Computed values

Crystal & Symmetry & Theory & Remark & Result \\
\hline
Fe$_{2}$Ni & No. 164 & WC & - & density of states within about 0.2 eV of the Fermi level 1.257 states/eV per atom; mean Fermi velocity 2.634 10⁵ m/s; spin polarisation near the Fermi level -62.27 %; largest spin moment on one atom 2.535 μB \\
WMo3S8 & Pmm2 & GFN1-xTB (tight binding) & doubtful: it relaxed to a cell whose proportions differ from the given one's by over 8% & lowest optical phonon at the zone centre (negative if imaginary) 21.82 cm⁻¹ \\